Simulation summary

Calculations on Zn substituting for In (next to 3 As and 1 Sb) in In8As7Sb (I-42m) (1 in 16) with DFT-r2SCAN yield a lattice constant a of 6.116 Å, a lattice constant c of 24.65 Å, a mean distance from the doped site to its 4 nearest neighbours of 2.523 Å and a change in volume per atom of -1.625 %.
Calculations on Sc substituting for Zr in rock-salt ZrC (Fm-3m) (1 in 16) with DFT-r2SCAN yield a lattice constant a of 4.709 Å, a mean distance from the doped site to its 6 nearest neighbours of 2.368 Å and a change in volume per atom of -0.179 %.